compound, case, theory, remark, result
"hydroxylated α-cristobalite SiO2(101) (single silanols, 4.9 OH/nm²)", "band of the bend of CH bonded to two C and Hf (the 2nd highest in wavenumber of 5 such; 2 modes per cell) at the reacting site after the step O-Hf(C5H5)2Cl* + H2O → O-Hf(C5H5)2(OH)* + HCl (earlier: HfCp2Cl2 binds at O-H and loses Cl as HCl), 1.6 nm² supercell", DFT (PBEsol), such values missed their lab check in r2SCAN+rVV10; another conformer than in r2SCAN+rVV10; the product may have lower forms, intensity-weighted band center in the harmonic approximation 1236 cm^-1
α-GaN, "(Li_{Ga}–Sn_{Ga}) defect complex, charge -1, Cs symmetry, local vibrational mode: the 2nd highest of 9, mostly of atoms other than the defect's Li", RPBE at r²SCAN's lattice, may lie within the host's longitudinal optical band, harmonic wavenumber ν̃ 739 cm^-1